Calculated properties

## gaseous SnF(OH)2, name: fluorodihydroxotin
PBE0-D3(BJ)//ωB97X-D3(BJ) results
remark: not checked against measurements
VIE: 9.63 eV
first adiabatic ionization energy: 8.70 eV
electron affinity (vertical): 2.47 eV
electron affinity E(optimized neutral) − E(optimized anion): 3.20 eV
anion vertical electron detachment energy (VEDE): 3.76 eV

## gaseous B(allyl)Me2, name: (allyl)dimethylborane
PBE0-D3(BJ)//ωB97X-D3(BJ) results
remark: not checked against measurements
VIE: 9.01 eV
first adiabatic ionization energy: 8.44 eV

## gaseous BFI2, name: fluorodiiodoborane
r²SCAN-D4//ωB97X-D3(BJ) results
remark: this method's mean absolute error is over its lab check's limit
VIE: 9.34 eV

## gaseous Ti(OiPr)4, name: tetraisopropoxotitanium (TTIP)
PBE0-D3(BJ)//ωB97X-D3(BJ) results
remark: not checked against measurements
VIE: 8.71 eV
first adiabatic ionization energy: 8.29 eV
electron affinity E(optimized neutral) − E(optimized anion): 0.39 eV
anion vertical electron detachment energy (VEDE): 1.20 eV

## gaseous W(O)H2, name: dihydridooxotungsten
PBE0-D3(BJ)//ωB97X-D3(BJ) results
remark: not checked against measurements
VIE: 9.60 eV
first adiabatic ionization energy: 8.40 eV
electron affinity (vertical): 1.17 eV

## gaseous NOI, name: iodooxonitrogen
ωB97M-V//ωB97X-D3(BJ) results
remark: not checked against measurements
VIE: 9.49 eV
first adiabatic ionization energy: 9.00 eV
electron affinity (vertical): 1.71 eV
EA_ad (anion is a loosely bound fragment complex): 2.63 eV

## gaseous Ti(NH2)(NMe2)2, name: amidobis(dimethylamido)titanium
r²SCAN-D4//ωB97X-D3(BJ) results
remark: not checked against measurements
VIE: 5.72 eV
first adiabatic ionization energy: 5.65 eV

## gaseous MnMe(CO), name: carbonyl(methyl)manganese
ωB97M-V//ωB97X-D3(BJ) results
remark: not checked against measurements; a structure keeps a stray imaginary mode
VIE: 7.08 eV
first adiabatic ionization energy: 6.48 eV